According to r²SCAN, an interstitial nitrogen atom paired with a substitutional phosphorus atom on the copper site in Cu [Fm-3m] (108-site cell, d_pair = 3.34 Å, 3 host neighbors in common, CN(N–Cu) = 6) has a change in total relaxation volume on association of the two defects of 0.8 Å^3, a max. displacement of a matrix atom of 0.14 Å, a QTAIM atomic charge q(N) of -1.22 e, a nearest N–Cu separation of 1.91 Å, a QTAIM atomic charge q(P) of -0.55 e and a nearest P–Cu separation of 2.40 Å.